Crystal	Space group	Case	Method	Result
Pt4Co11Ge	I4/mmm, #139	-	r2SCAN meta-GGA	bulk modulus 211 GPa
As4Te4	P-1, #2	no spin	r²SCAN+rVV10	formation energy 0.06 eV/atom
Ga7Fe21O40	C2, #5	-	r²SCAN+U	shear modulus 71 GPa; Young's modulus 189 GPa
ZrZn2O4	Cc, #9	-	r2SCAN meta-GGA	net magnetic moment 0.00 μB/atom
SnNiCaN2	P4/nmm, #129	-	r2SCAN meta-GGA	net magnetic moment 0.00 μB/atom
CoMnSe3	C2/m	-	r²SCAN+rVV10	net magnetic moment 0.80 μB/atom
TiGa2O2	P2/m, #10	-	r2SCAN meta-GGA	volume 14.9 Å³/atom
strontium hexafluorosilicate (SrSiF6)	R-3m, #166	-	HSE06 hybrid DFT	calculated band gap 10.07 eV
CrCu4Se5	P4/mmm, #123	-	r²SCAN+rVV10	density 6.49 g/cm³; energy above competing phases 249 meV/atom; cohesive energy 3.50 eV/atom; states at Fermi level 0.36 per eV per atom
AlGe2N3	P-6m2	-	r2SCAN meta-GGA	net magnetic moment 0.00 μB/atom
Al2FeTa	P-1, #2	-	r2SCAN meta-GGA	volume 14.5 Å³/atom
TiCrSi2	Pnma	-	r2SCAN meta-GGA	net magnetic moment 0.00 μB/atom